Calculated properties

* MnH3C7O3 in P-1: r²SCAN+rVV10 shifted to the HSE06 gap direct absorption onset at α = 1 μm⁻¹ 3.87 eV, computed offset of the absorption onset above the band gap 0.00 eV, direct absorption onset at α = 10 μm⁻¹ 3.88 eV, absorption coefficient at 589 nm from direct transitions 0.00 per μm, ideal PCE at 0.5 μm absorber thickness (direct transitions only) 0.1 %